Calculated properties

According to r2SCAN+rVV10, silicon ditelluride (No. 205) has a density of states within about 0.4 eV of the Fermi energy of 0.536 states/eV per atom and an E − E_1T of 186.4 meV/atom. According to r²SCAN, Cr2NiAu (P4/mmm) (+1.2% uniaxial strain along [110]) has a density of states within about 0.4 eV of the Fermi energy of 1.170 states/eV per atom, a maximum atom-resolved spin moment of 3.435 Bohr magnetons, a total energy per atom referenced to zero strain of 0.664 meV/atom and a uniaxial stress (tension positive) of 1.706 GPa.